Relaxed structures from a DFT study of interstitial H near the interface of amorphous HfO2 on monolayer MoS2

They can include metastable forms and reference structures, such as a clean host or a free molecule. Learned potentials proposed many of the starting structures, and made any amorphous part.

A periodic cell (H17Hf92Mo32O192S64, charge -1), relaxed in HSE06+D3(BJ):
397
Lattice="12.6898 10.9897 0 -12.6898 10.9897 0 0 0 19.6023" pbc="T T T"
H 0.781 4.806 0.427
S -0.191 4.26 1.272
S 1.206 1.417 1.53
S 2.846 4.183 1.536
S -5.136 6.923 1.529
S -1.972 6.908 1.5
S 7.571 6.934 1.526
S 1.26 6.952 1.5
S 4.4 6.954 1.544
S -9.88 9.692 1.522
S -6.724 9.691 1.546
S -3.539 9.7 1.537
S -0.341 9.694 1.501
S 2.834 9.702 1.531
S -8.302 12.432 1.532
S -5.125 12.426 1.532
S -6.7 15.167 1.534
S -0.355 15.156 1.547
S -1.943 17.908 1.518
S 1.223 17.914 1.522
S -0.361 20.689 1.516
S -3.493 4.147 1.602
S 5.982 9.701 1.564
S 9.156 9.718 1.559
S -1.937 12.434 1.569
S 1.228 12.422 1.555
S 4.392 12.432 1.558
S 7.569 12.437 1.574
S 10.735 12.5 1.63
S -3.516 15.158 1.55
S 2.8 15.161 1.565
S 5.978 15.164 1.555
S 4.371 17.931 1.551
Mo 1.224 3.285 3.022
Mo -0.332 5.994 2.988
Mo -1.926 8.751 3.021
Mo 1.239 8.766 3.044
Mo -1.933 19.744 3.047
Mo 1.222 19.75 3.049
Mo -0.366 0.513 3.091
Mo -6.723 6.022 3.074
Mo -3.56 6.01 3.073
Mo 2.826 6.02 3.058
Mo 5.988 6.017 3.064
Mo -8.306 8.774 3.075
Mo -5.141 8.76 3.056
Mo 4.402 8.771 3.084
Mo 7.562 8.757 3.07
Mo -9.888 11.52 3.069
Mo -6.717 11.516 3.075
Mo -3.544 11.515 3.077
Mo -0.355 11.494 3.083
Mo 2.808 11.513 3.095
Mo 5.975 11.517 3.104
Mo 9.141 11.514 3.12
Mo 1.219 14.248 3.103
Mo -8.282 14.256 3.077
Mo -5.119 14.257 3.07
Mo -1.939 14.263 3.103
Mo 4.389 14.259 3.096
Mo 7.551 14.269 3.111
Mo -3.537 17.003 3.061
Mo -0.357 17.001 3.065
Mo 2.8 17.005 3.079
Mo -2.002 3.272 3.262
S -1.932 6.918 4.547
S -3.523 9.637 4.549
S 1.213 1.45 4.588
S -0.329 4.219 4.592
S 2.806 4.185 4.594
S -5.136 6.948 4.601
S 1.22 6.917 4.568
S 4.403 6.928 4.606
S 7.57 6.929 4.6
S -0.351 9.635 4.569
S 9.161 9.633 4.58
S -9.897 9.685 4.601
S -6.712 9.681 4.613
S 2.803 9.666 4.614
S 5.988 9.672 4.631
S -8.304 12.427 4.614
S -5.135 12.429 4.614
S -1.961 12.409 4.624
S 1.21 12.405 4.625
S 4.388 12.429 4.638
S -6.701 15.181 4.605
S -3.542 15.184 4.617
S -0.356 15.193 4.627
S 2.811 15.181 4.632
S 5.961 15.196 4.627
S -1.953 17.918 4.584
S 1.224 17.928 4.603
S 4.387 17.932 4.61
S -0.348 20.639 4.582
S -3.605 4.237 4.688
S 7.545 12.434 4.65
S 10.728 12.377 4.686
H -3.664 10.126 6.659
H 9.011 10.128 6.67
H -1.35 7.442 6.851
H -1.388 18.43 6.905
H -3.699 3.404 7.128
H -3.683 14.399 7.132
O -10.206 13.022 7.219
O 2.481 13.031 7.222
O -0.633 2.584 7.348
O -0.526 7.528 7.338
O -0.793 10.677 7.26
O 11.908 10.678 7.276
O -3.537 10.783 7.348
O -0.635 13.569 7.337
O 9.157 10.779 7.361
H -6.389 16.424 7.446
H 6.295 16.424 7.441
O -0.54 18.512 7.35
Hf -1.972 12.192 7.529
Hf 10.724 12.191 7.521
O 1.601 4.772 7.621
O -5.974 6.298 7.564
O 6.726 6.297 7.563
O 1.591 15.761 7.619
O 3.636 6.63 7.652
O 3.631 17.612 7.653
O -8.389 9.803 7.822
O 4.299 9.811 7.822
O -7.363 14.879 7.803
O 5.324 14.877 7.809
O -3.744 13.81 7.897
O 8.939 13.816 7.904
O -10.79 9.783 7.96
O 1.898 9.793 7.957
Hf 1.043 2.863 8.326
Hf 3.595 4.74 8.287
O -1.683 5.021 8.333
Hf -9.603 11.51 8.31
Hf 3.089 11.518 8.312
O -7.523 12.084 8.255
O 5.167 12.088 8.257
Hf 1.035 13.853 8.33
Hf 3.592 15.723 8.289
O -1.684 16.004 8.336
Hf -0.039 9.298 8.389
Hf -0.037 20.283 8.398
O -5.133 8.989 8.485
O 7.558 8.991 8.485
Hf 0.097 5.832 8.553
Hf -9.446 8.234 8.629
Hf 3.241 8.242 8.625
Hf 0.095 16.82 8.561
Hf -6.104 13.585 8.656
Hf 6.59 13.588 8.658
Hf -6.718 10.225 8.842
Hf 5.973 10.229 8.841
O 1.283 7.531 9.055
O 1.284 18.515 9.059
O -5.195 11.666 9.246
O 7.492 11.667 9.249
O 1.062 1.126 9.298
Hf -5.489 7.058 9.261
Hf 7.205 7.065 9.259
O 1.053 12.117 9.297
O -3.59 6.432 9.432
O -1.982 8.847 9.4
Hf -3.586 10.061 9.396
Hf 9.106 10.065 9.399
O -2.233 11.713 9.429
O 10.452 11.714 9.43
O -3.589 17.42 9.437
O -1.982 19.834 9.406
O 2.965 3.218 9.585
Hf -3.074 4.409 9.593
O -7.396 8.09 9.571
O 5.296 8.095 9.567
O 2.958 14.203 9.589
O -5.198 15.364 9.566
Hf -3.074 15.397 9.602
O 7.488 15.372 9.569
O 0.55 4.262 9.874
O 0.549 15.251 9.879
O 3.719 5.54 10.178
O 3.719 16.525 10.18
O 0.438 9.72 10.346
O -9.518 11.163 10.317
O 3.167 11.17 10.318
O -0.482 6.551 10.442
O -0.482 17.539 10.449
O 0.441 20.706 10.351
O -6.732 13.526 10.525
O 5.957 13.528 10.526
O -1.585 3.197 10.58
O -1.582 14.184 10.585
O 3.057 8.294 10.743
O 3.057 19.277 10.748
O -4.231 8.54 10.85
O -6.897 10.571 10.776
O 5.788 10.573 10.775
Hf -2.465 7.352 10.928
O 8.456 8.54 10.852
Hf -2.466 18.342 10.933
O -4.131 13.627 11.029
O 8.554 13.627 11.028
O -6.198 6.218 11.079
O 6.491 6.218 11.072
Hf 0.876 7.958 11.166
Hf -11.512 11.513 11.184
Hf 1.175 11.515 11.184
Hf 0.878 18.944 11.171
Hf 4.621 6.987 11.282
O -3.807 10.927 11.307
O 8.879 10.928 11.311
Hf -2.378 12.554 11.315
Hf 10.311 12.557 11.312
Hf 4.62 17.971 11.289
O -2.419 5.347 11.365
Hf -5.579 12.051 11.424
Hf 7.108 12.052 11.425
O -2.418 16.335 11.371
Hf 2.974 3.986 11.459
Hf 2.973 14.974 11.464
Hf -0.48 4.673 11.62
Hf -5.829 15.144 11.557
Hf 6.861 15.145 11.56
Hf -0.479 15.662 11.627
Hf -8.643 10.199 11.857
Hf 4.044 10.202 11.857
O 1.524 5.396 11.962
O 1.525 16.386 11.967
O 1.815 2.294 12.094
O -1.04 8.264 12.117
O 1.811 13.285 12.098
O -1.039 19.253 12.12
O -0.633 0.77 12.185
O -0.634 11.757 12.188
O -7.778 15.217 12.296
O 4.909 15.22 12.3
O -7.465 8.601 12.486
O 5.221 8.603 12.486
O -10.609 10.236 12.478
O 2.078 10.239 12.477
Hf -4.403 9.3 12.76
Hf 8.286 9.304 12.761
O -4.479 4.68 13.039
O -3.391 7.401 12.988
O 1.535 7.878 13.015
O -8.124 11.62 13.044
O 4.563 11.623 13.043
O -5.806 13.417 13.044
O 6.882 13.416 13.047
O -4.48 15.673 13.038
O -3.392 18.392 12.991
O 1.535 18.865 13.021
O 3.782 6.535 13.123
O 3.783 17.525 13.134
O -5.539 10.874 13.172
O 7.146 10.873 13.174
O -2.859 12.686 13.297
O 9.831 12.686 13.296
O -0.357 3.587 13.355
O -0.356 14.577 13.363
O -2.713 9.835 13.518
O 9.977 9.836 13.519
O 2.812 4.021 13.681
O -0.471 6.16 13.651
O 2.809 15.011 13.687
O -0.47 17.149 13.657
Hf 1.808 6.071 13.972
Hf -1.61 7.949 14.049
Hf 1.808 17.059 13.981
Hf 1.344 2.599 14.129
Hf -1.483 11.35 14.127
Hf 11.209 11.353 14.125
Hf 1.344 13.588 14.136
Hf -1.61 18.942 14.051
O -6.639 5.962 14.195
O 6.052 5.962 14.19
Hf -7.644 7.746 14.328
Hf 5.039 7.741 14.325
Hf -4.123 14.016 14.281
Hf 8.567 14.012 14.283
Hf 4.669 4.477 14.441
Hf -4.605 6.293 14.4
O -5.481 8.319 14.385
O 7.205 8.32 14.386
Hf 1.625 9.448 14.371
Hf -6.76 11.888 14.44
Hf 5.926 11.891 14.441
Hf 4.666 15.468 14.448
Hf -4.604 17.286 14.401
Hf 1.626 20.437 14.374
O -0.408 9.594 14.521
O -0.407 20.586 14.52
O -10.967 11.523 14.656
O 1.725 11.524 14.659
O -9.109 9.097 14.829
O 3.578 9.098 14.827
O -2.656 6.187 15.132
O -7.866 13.499 15.134
O 4.818 13.498 15.137
O -2.655 17.183 15.136
Hf -1.09 4.789 15.167
Hf -1.091 15.78 15.174
O -0.217 1.764 15.333
O 0.968 4.56 15.304
O -0.218 12.748 15.335
O 0.966 15.548 15.317
O -2.47 3.282 15.448
O 1.37 7.536 15.36
O -2.47 14.271 15.448
O 1.368 18.525 15.365
O -4.842 4.542 15.512
O 3.468 5.846 15.457
O -5.133 12.787 15.534
O 7.556 12.782 15.536
O -4.838 15.537 15.512
O 3.463 16.83 15.469
O -6.956 10.308 15.653
O 5.728 10.309 15.654
O -2.471 11.526 15.802
O 10.222 11.528 15.8
O -2.695 8.71 15.873
O 10.002 8.713 15.875
O 2.294 2.586 16.087
O 2.287 13.576 16.099
O -0.667 6.522 16.437
O -7.424 7.814 16.355
O 5.259 7.81 16.353
O -0.664 17.505 16.45
O -4.81 6.951 16.478
O 7.878 6.959 16.482
Hf -5.602 8.909 16.579
Hf 7.08 8.912 16.574
O -11.015 9.674 16.629
O 1.67 9.673 16.627
O -7.371 15.516 16.583
O 5.314 15.511 16.588
Hf -11.379 11.708 16.699
Hf 1.308 11.706 16.703
Hf -8.773 9.509 16.837
Hf 3.913 9.51 16.836
Hf -1.429 2.088 17.026
Hf -1.431 13.073 17.025
O -0.814 4.073 17.141
Hf -2.474 7.119 17.115
Hf -8.428 13.44 17.089
Hf 4.26 13.439 17.094
O -0.822 15.057 17.15
Hf -2.466 18.117 17.119
Hf 0.86 7.723 17.235
O -4.58 10.523 17.151
O 8.108 10.517 17.151
Hf 0.865 18.71 17.243
Hf 1.262 3.978 17.268
Hf -5.456 5.076 17.33
Hf -2.392 10.186 17.342
Hf 10.301 10.193 17.344
O -9.322 11.52 17.283
O 3.363 11.518 17.288
Hf 1.254 14.967 17.285
Hf -5.455 16.071 17.328
Hf 3.834 5.991 17.433
O -0.586 11.116 17.4
O 12.108 11.122 17.398
Hf 3.831 16.972 17.445
Hf -4.912 12.544 17.502
Hf 7.776 12.539 17.505
O 1.674 5.917 17.824
O 3.083 7.915 17.788
O 1.672 16.902 17.845
O 3.086 18.901 17.788
O -1.026 8.463 17.92
O -6.859 12.557 17.906
O 5.827 12.552 17.907
O -1.013 19.457 17.921
O 0.587 2.212 17.989
O 3.282 3.994 18.022
O 0.579 13.195 17.997
O 3.279 14.978 18.035
O -7.02 9.464 18.125
O 5.666 9.456 18.127
O -4.844 14.428 18.126
O 7.842 14.422 18.125
O -3.496 5.662 18.218
O -2.916 12.264 18.175
O 9.774 12.259 18.169
O -3.488 16.652 18.212
O -3.652 8.528 18.262
O 9.061 8.533 18.277
O -6.999 6.073 18.514
O 5.691 6.079 18.511
H -6.841 10.335 18.498
H 5.846 10.323 18.508
H -3.119 15.875 18.638
H -3.138 4.907 18.691
H -6.833 6.789 19.131
H 5.852 6.813 19.108
H -3.747 8.402 19.207
H 8.975 8.436 19.227
